Calculated properties

* RuTiZrPb3O9 [Amm2], -1.2% biaxial strain in the (100) plane: PBEsol+DMFT largest lasting moment of a d shell in the paramagnet 1.542 μB, largest instantaneous moment of a d shell 1.968 μB
* LiNi2Co [P4/mmm]: PBEsol+DMFT largest lasting moment of a d shell in the paramagnet 0.910 μB, largest instantaneous moment of a d shell 1.617 μB, mass enhancement of the quasiparticles 2.284
* Pd6FeMg [Fmm2]: PBEsol+DMFT largest lasting moment of a d shell in the paramagnet 3.061 μB, largest instantaneous moment of a d shell 3.161 μB
* L12 Co3Ti, +3% biaxial strain in the (110) plane: PBEsol+DMFT largest lasting moment of a d shell in the paramagnet 0.426 μB, largest instantaneous moment of a d shell 1.617 μB, mass enhancement of the quasiparticles 1.719
* W6NbTa [Cmmm]: PBEsol+DMFT largest lasting moment of a d shell in the paramagnet 0.052 μB, largest instantaneous moment of a d shell 1.692 μB, mass enhancement of the quasiparticles 1.007
* Co2Ni2Ru3 [R-3m]: PBEsol+DMFT largest lasting moment of a d shell in the paramagnet 0.734 μB, largest instantaneous moment of a d shell 1.626 μB, mass enhancement of the quasiparticles 1.943
* CuTa2O6 (copper(II) tantalate) [Cmmm]: PBEsol+DMFT largest lasting moment of a d shell in the paramagnet 0.931 μB, largest instantaneous moment of a d shell 0.976 μB
* Ni3CoGeSi3 [R3], +1.5% biaxial strain in the (0001) plane: PBEsol+DMFT largest lasting moment of a d shell in the paramagnet 0.085 μB, largest instantaneous moment of a d shell 1.331 μB, mass enhancement of the quasiparticles 1.163
* LaFeCo [Imma]: PBEsol+DMFT largest lasting moment of a d shell in the paramagnet 1.964 μB, largest instantaneous moment of a d shell 2.439 μB, mass enhancement of the quasiparticles 3.756
* TaTi3CN [Amm2]: PBEsol+DMFT largest lasting moment of a d shell in the paramagnet 0.091 μB, largest instantaneous moment of a d shell 1.569 μB, mass enhancement of the quasiparticles 1.134
* VSnPtS6 [P3m1]: PBEsol+DMFT largest lasting moment of a d shell in the paramagnet 1.009 μB, largest instantaneous moment of a d shell 1.950 μB, mass enhancement of the quasiparticles 1.852
* Ga2CoTa [Cmcm]: PBEsol+DMFT largest lasting moment of a d shell in the paramagnet 0.127 μB, largest instantaneous moment of a d shell 1.387 μB, mass enhancement of the quasiparticles 1.170
* MnCuBaSe3 [P2_1/m]: PBEsol+DMFT largest lasting moment of a d shell in the paramagnet 3.924 μB, largest instantaneous moment of a d shell 4.043 μB
* L10 RhV: PBEsol+DMFT largest lasting moment of a d shell in the paramagnet 0.379 μB, largest instantaneous moment of a d shell 1.922 μB, mass enhancement of the quasiparticles 1.367
* TiPt2Al4 [R-3m], +1.5% biaxial strain in the (11-20) plane, other dimensions held: PBEsol+DMFT largest lasting moment of a d shell in the paramagnet 0.611 μB, largest instantaneous moment of a d shell 1.747 μB, mass enhancement of the quasiparticles 1.366
* NiPt2Co2 [Imm2]: PBEsol+DMFT largest lasting moment of a d shell in the paramagnet 1.207 μB, largest instantaneous moment of a d shell 1.761 μB, mass enhancement of the quasiparticles 2.613
* Mn3Pt3Hf2 [Pmmm]: PBEsol+DMFT largest lasting moment of a d shell in the paramagnet 3.063 μB, largest instantaneous moment of a d shell 3.330 μB
* PtMoNb2 [P4/mmm]: PBEsol+DMFT largest lasting moment of a d shell in the paramagnet 0.116 μB, largest instantaneous moment of a d shell 1.732 μB, mass enhancement of the quasiparticles 1.090
* Ti6O [P-31m], -1% uniaxial strain along [0001]: PBEsol+DMFT largest lasting moment of a d shell in the paramagnet 0.126 μB, largest instantaneous moment of a d shell 1.648 μB, mass enhancement of the quasiparticles 1.244
* Al3Fe5 [Cmmm], +0.75% uniaxial strain along [001]: PBEsol+DMFT largest lasting moment of a d shell in the paramagnet 2.075 μB, largest instantaneous moment of a d shell 2.448 μB
* AgNi8In3 [R3m], on the lattice of AgCu8In3: PBEsol+DMFT largest lasting moment of a d shell in the paramagnet 0.257 μB, largest instantaneous moment of a d shell 1.024 μB, mass enhancement of the quasiparticles 2.027
* Pd3Sb2 [Ibam]: PBEsol+DMFT largest lasting moment of a d shell in the paramagnet 0.016 μB, largest instantaneous moment of a d shell 0.721 μB, mass enhancement of the quasiparticles 1.020
* Ti2MgC [R-3m], +5.4% shear strain between [11-20] and [0001]: PBEsol+DMFT largest lasting moment of a d shell in the paramagnet 0.077 μB, largest instantaneous moment of a d shell 1.589 μB, mass enhancement of the quasiparticles 1.112
* Co2PdNi3 [P2/m]: PBEsol+DMFT largest lasting moment of a d shell in the paramagnet 1.303 μB, largest instantaneous moment of a d shell 1.769 μB, mass enhancement of the quasiparticles 2.866